{"compound": "C2 dissociation (C2* → 2 C*) on the mixed Co/Si termination of CoSi2(110)", "method": "optB88-vdW//rev-vdW-DF2", "remark": "the same calculation in rev-vdW-DF2 missed its lab check; the surface itself rearranges", "reaction barrier measured from the adsorbed reactant [eV]": 1.55}
{"compound": "loss of one H atom from adsorbed CH3C(CH2)CH3 to the Cu(111) surface, leaving CH3C(CH2)CH2* and H*", "method": "RPBE//rev-vdW-DF2", "remark": "the reactant is unbound in this method, so this means little", "reaction barrier measured from the adsorbed reactant [eV]": 1.34}